Within ωB97M-V//r2SCAN+rVV10, an inhibitor layer of hexafluoroacetylacetone (enol) (bound by Hhfac + OH* → C5HO2F6* + H2O) on a-SiO$_{2}$ slab with 4.1 surface OH per nm² (supercell area of 1.45 nm²) (remark: r2SCAN+rVV10 missed its lab check on layers' densities and losses; one patch of a glass that a learned potential made; the full layer is unfavourable at 200 °C and 100 Pa; the slab has a lower form; this layer may not form) is found to have a saturation coverage (until sites run out or further molecules gain over 0.5 eV less than the first) of 2.8 molecules per nm².
An inhibitor layer of butyltrihydroxysilane (bound by Si(nBu)(OH)3 → SiC4H11O3* + ½ H2) on clean Ru(0001) surface (supercell area of 1.57 nm²) was studied in optB88-vdW//r2SCAN+rVV10 (remark: r2SCAN+rVV10 missed its lab check on layers' densities and losses), where its saturation coverage (until sites run out or further molecules gain over 1.3 eV less than the first) equals 5.7 molecules per nm².
Within HSE06-D3(BJ)//r2SCAN+rVV10, an inhibitor layer of butylphosphonic acid (bound by BuPO3H2 → PC4H10O3* + H*) on model of the native oxide film on cobalt, wurtzite CoO(0001) with bridging OH at a surface density of 5.7 nm⁻² (supercell area of 1.40 nm²) (remark: r2SCAN+rVV10 missed its lab check on layers' densities and losses; some protons have moved) is found to have a saturation coverage (until sites run out or further molecules gain over 1.3 eV less than the first) of 2.8 molecules per nm².
Within HSE06-D3(BJ)//r2SCAN+rVV10, an inhibitor layer of aniline (bound by aniline + OH* → C6H6N* + H2O) on amorphous MoO$_{3}$ with 4.1 OH/nm² (model of the native oxide on Mo) (supercell area of 1.46 nm²) (remark: r2SCAN+rVV10 missed its lab check on layers' densities and losses; one patch of a glass that a learned potential made; this layer may not form) is found to have a saturation coverage (until sites run out or further molecules gain over 0.5 eV less than the first) of 2.7 molecules per nm².